DFT results

V6O7F5 (C2)
functional: r2SCAN+U
closest V–O contact distance: 1.85 angstrom
closest V–F contact distance: 2.02 angstrom

Ba2PdIn2 (C2/m, #12)
functional: r2SCAN meta-GGA
bulk resistivity times mean free path along the axis where the product is largest: 56.5 ×10⁻¹⁶ Ω m²

TlAg3MnSe4 (P-43m, #215)
functional: r2SCAN+rVV10
Tl 6s orbital occupancy per atom: 1.8
centre of gravity of the occupied Tl 6s states with respect to the Fermi energy: -4.85 eV
Tl 6p orbital occupancy per atom: 1.1
Ag 4d orbital occupancy per atom: 9.8
centre of gravity of the occupied Ag 4d states with respect to the Fermi energy: -3.75 eV
Mn 3d orbital occupancy per atom: 5.5

Hf4CuGe (I422, #97)
functional: r2SCAN meta-GGA
Ge 4p orbital occupancy per atom: 3.2
centre of gravity of the occupied Ge 4p states with respect to the Fermi energy: -3.19 eV

C24H16CuF6O4 (P-1, #2)
functional: r2SCAN+rVV10 shifted to the HSE06 gap
refractive index (589 nm, 46° from c): 1.52
index of refraction at 40° to the b-axis for a wavelength of 589 nm: 1.87
index of refraction at 589 nm along a principal axis tilted 37° from a: 2.11

HfRuRhZn (Pmmm, #47)
functional: r2SCAN meta-GGA
Im ε_inter at ħω = 3 eV: 18
Im ε_inter at ħω = 5 eV: 13

NaAtO2F2 (Cmcm, #63)
functional: r2SCAN shifted to the HSE06 gap
refractive index na at 589 nm: 1.72
n (E ∥ b, λ = 589 nm): 1.74
refractive index along the c axis at 589 nm: 2.01

TlCaVF6 (Imma)
functional: r2SCAN+U
effective electron mass in the c direction: 33 mₑ
electron mass parallel to the a-axis: 40 mₑ